Computed values

[DFT-r2SCAN] Zr5Pt (Cm): unscreened plasma energy of the conduction electrons = 2.73 eV, lowest of the three principal unscreened plasma energies = 2.25 eV, first (lowest) plasmon energy = 15.46 eV, −Re(ε)/Im(ε) at a wavelength of 633 nm = 0.12, solar absorptance at zero transmittance = 37 %, visible light transmittance of a 10 nm film = 19 %
[DFT-r2SCAN] Sc4Mg3Ga (P4/mmm): N(EF) = 0.71 per eV per atom